[PBEsol] Fe3Co3PtNi5 (Pm), +2.4% uniaxial strain along [001]: distance from Co to its farthest first-shell neighbor = 2.709 angstrom, average lateral strain = -0.772 %